DFT results

Phosphorus at the tellurium position (P_Te) (next to 3 Pd) in hafnium palladium telluride HfPdTe4 (space group P-3m1, trigonal) (substituted fraction x = 1/16) was studied in r2SCAN+rVV10, where its lattice constant a equals 3.978 Å, its mean distance from the doped site to its 3 nearest neighbours equals 2.436 Å and its change in volume per atom equals -1.724 %.
an intermetallic SrMg2Pt(001) slab (space group Cmcm, orthorhombic) (12.2 Å thick) was studied in v2-sregTM, where its density of states within about 0.2 eV of the Fermi level equals 0.529 states/eV per atom.
Within DFT-r2SCAN, an intermetallic La4ZnAl2(10-11) slab (space group R-3m, rhombohedral) (4.5 Å thick) is found to have a mean distance to the nearest neighbour of 3.062 Å, a distance between the film's outermost nuclei of 3.328 Å and a shortest distance between two atoms of 3.039 Å.
Iron at the chromium position (Fe_Cr) (12-fold site) in chromium carbide Cr23C6 (space group Fm-3m, cubic) (substituted fraction x = 1/23) was studied in DFT-PBEsol, where its density of states within about 0.4 eV of the Fermi level equals 0.829 states/eV per atom.
Within DFT-r2SCAN, Ru3GeSi2 (space group P4/mmm, tetragonal) is found to have a density of states within about 0.2 eV of the Fermi level of 0.149 states/eV per atom.
Tellurium at the selenium position (Te_Se) in Cd6S5Se (space group P2/m, monoclinic) (substituted fraction x = 1/4) was studied in DFT-PBEsol, where its substitution energy equals 0.78 eV.
α-quartz GeO2 (space group P3121, trigonal) was studied in r2SCAN+rVV10, where its theoretical widest gap near the Fermi level equals 4.192 eV and its theoretical gap between filled and empty levels equals 4.192 eV. When it is measured, the band gap is 6.6 eV (hexagonal, quartz type).
Within WC, the (11-20) surface of barium gold nitride Ba2AuN (space group R-3m, rhombohedral) (18.0 Å thick) is found to have an ionization potential of 2.13 eV.
Within DFT-r2SCAN, an intermetallic Rh8Sn(110) slab (space group I4/mmm, tetragonal) (11.5 Å thick) is found to have a density of states within about 0.2 eV of the Fermi level of 1.463 states/eV per atom.
Within DFT-HSE06, an intermetallic Fe3Ni(0001) slab (space group R-3m, rhombohedral) (4.8 Å thick) is found to have a density of states within about 0.2 eV of the Fermi level of 0.292 states/eV per atom, a spin polarisation near the Fermi level of 5.14 % and a largest spin moment on one atom of 3.265 μB.
Within rev-vdW-DF2, CaPtP (space group P63/mmc) is found to have a density of states within about 0.2 eV of the Fermi level of 0.485 states/eV per atom.
The (10-10) surface of lithium yttrium copper phosphide LiYCu2P2 (space group P-3m1, trigonal) (13.6 Å thick) was studied in DFT-PBEsol, where its density of states within about 0.2 eV of the Fermi level equals 0.127 states/eV per atom.
Within r2SCAN+D3(BJ), a nanosheet of iridium nickel selenide IrNiSe4 (space group C2/m, monoclinic) (3-layer) is found to have a cleavage energy of 0.77 J/m².
The (010) surface of LaSb2 (space group P21/c) (7.3 Å film) was studied in DFT-PBEsol, where its surface energy equals 0.71 J/m².
Within DFT-HSE06, Cs4Tl4Te4SeS (space group P-1, triclinic) is found to have a theoretical band gap of 0.00 eV.
Within DFT-HSE06, the (11-20) surface of InGa3N2As2 (space group R3m) (7.2 Å film) is found to have an electron affinity of 4.13 eV.